Computed values

SnGeSSe, atomically thin sheet, in-plane strain: +4%, biaxial
functional: PW91
remark: doubtful
valence band maximum below the vacuum level: 5.29 eV

GeSnSe4, sheet
functional: DFT-HSE06
remark: doubtful: the step to a band edge, which was taken from another method's bands, may not hold here
valence band maximum below the vacuum level: 6.19 eV

SnI2, sheet
functional: DFT-HSE06
valence band maximum below the vacuum level: 6.23 eV

W₂Se₃Te, atomically thin sheet
functional: DFT-PBE
remark: doubtful
valence band maximum below the vacuum level: 5.18 eV

BiNaCl₄, atomically thin sheet
functional: DFT-PBEsol
valence band maximum below the vacuum level: 7.49 eV

MoWO₆, atomically thin sheet, uniaxially strained by -2.4% along a shortest lattice vector
functional: DFT-PBE
remark: doubtful
valence band maximum below the vacuum level: 8.24 eV

MoO₃, atomically thin sheet, in-plane strain: +1.5%, biaxial
functional: HSE06@PBE
valence band maximum below the vacuum level: 9.68 eV

Ge₂CO₂, atomically thin sheet, in-plane strain: +3%, biaxial
functional: DFT-PBEsol
valence band maximum below the vacuum level: 7.47 eV

GeBi₂STe₃, atomically thin sheet
functional: DFT-PBE
remark: doubtful
valence band maximum below the vacuum level: 5.23 eV

TiS₂, atomically thin sheet
functional: DFT-PBE
valence band maximum below the vacuum level: 5.78 eV

BiSbS₃, atomically thin sheet
functional: DFT-HSE06
valence band maximum below the vacuum level: 6.38 eV

GeBiSbTe4, sheet
functional: DFT-PBEsol
remark: doubtful
valence band maximum below the vacuum level: 5.11 eV

H₂CdO₂, atomically thin sheet, in-plane strain: +1%, biaxial
functional: HSE06@PBE
valence band maximum below the vacuum level: 5.75 eV

CaBr₂, atomically thin sheet, fixed PbBr₂ cell
functional: RPBE
valence band maximum below the vacuum level: 7.36 eV

W₃S₄Se₂, atomically thin sheet, uniaxially strained by -1.5% along a shortest lattice vector
functional: DFT-PBE
remark: doubtful
valence band maximum below the vacuum level: 5.12 eV

SnSSe, sheet, +3% biaxial strain in its plane
functional: HSE06@PBE
remark: doubtful
valence band maximum below the vacuum level: 6.84 eV